| Crystal | Case | Theory | Result |
|---|---|---|---|
| BiSbS3 | 2D slab | MACE-MPA-0 (machine-learned potential) | lowest optical phonon frequency at Γ (imaginary shown as negative) 43.63 1/cm |
| cubic Laves phase Pt2Na | at 2.5 GPa | rSCAN | electronic density of states near the Fermi level (within about 0.2 eV) 0.366 states/eV per atom |